Computed values

BaSi₄O₉ (space group C2); GGA-PBEsol (remark: without LO-TO splitting); highest-frequency Γ mode without LO–TO splitting 1007 1/cm